| crystal | space group | case | theory | result |
|---|---|---|---|---|
| ordered Mg0.25Cd0.5Zn0.25Se | Pm, monoclinic | - | MACE-MPA-0 (machine-learned potential) | lowest optical phonon at the zone centre (negative if imaginary) 32.05 cm⁻¹ |
| MgZn2O3 | Cmc21 | Cmc21 order with 33% unlike pairs | GGA-PBEsol | energy relative to the Cmc21 order with 56% unlike pairs 2.839 meV/atom |